Formula; Space group; Case; measured; Method; Theoretical VBM–CBM gap [eV]
SnSi2; Pm; -; -; hybrid DFT (HSE06); 0.76
chalcopyrite zinc tin arsenide; -; +0.75% equibiaxial strain in (001); unstrained ZnSnAs2 (chalcopyrite, I-42d): band gap = 0.73 eV (at Γ); hybrid DFT (HSE06); 0.62
ordered Ge1.5Si1.5N4; R3, no. 146; +0.75% equibiaxial strain in (0001); -; AM05; 2.93
ordered In0.75Al0.25P0.5Sb0.5; P3m1, no. 156; at the lattice parameters of In3AlAs2Sb2; -; hybrid DFT (HSE06); 0.00